DFT results

tetragonal BaFeMoP2 in No. 119 was studied in DFT-PBEsol, where its lowest zone-center optical phonon frequency (negative if imaginary) equals 88.61 cm⁻¹.